First-principles data

When a pair made of a fluorine interstitial defect and a substitutional nitrogen impurity at the oxygen site (F_{i}–N_{O}) in low quartz (SiO2) (-1 charge state, S = 1/2, symmetry close to C1) is calculated with r2SCAN on HSE06 geometries, the net spin on all the F atoms is 0.09 electrons, the net spin on all the N atoms is 0.84 electrons, the net spin on all the O atoms is 0.06 electrons and the net spin on all the Si atoms is 0.01 electrons.